AuCu3-type YSn3 (space group Pm-3m) was studied in r²SCAN, where its density equals 7.14 g/cm³, its energy above competing phases equals 82 meV/atom, its cohesive energy equals 3.87 eV/atom and its states at Fermi level equals 0.60 per eV per atom.

Within r²SCAN+rVV10, Bi1 La3 O1 (space group Pm-3m) is found to have a density of 8.27 g/cm³, an energy above competing phases of 101 meV/atom, a cohesive energy of 5.31 eV/atom and a states at Fermi level of 1.01 per eV per atom.

Within r²SCAN+rVV10, alpha-copper indium selenide is found to have a density of 5.77 g/cm³, an energy above competing phases of -33 meV/atom, a cohesive energy of 3.58 eV/atom and a states at Fermi level of 0.00 per eV per atom. As measured, it has a density of 5.77 g/cm³ (chalcopyrite) and a cohesive energy of 3.239 eV per atom (mass spectrometry).

Zr (space group Fm-3m) was studied in r²SCAN, where its density equals 6.49 g/cm³, its energy above competing phases equals 70 meV/atom, its cohesive energy equals 5.62 eV/atom and its states at Fermi level equals 1.43 per eV per atom. As measured, Zr (P63/mmc) has a density of 6500 kg/m³ (343 K) and a cohesive energy of 6.316 eV per atom (0 K).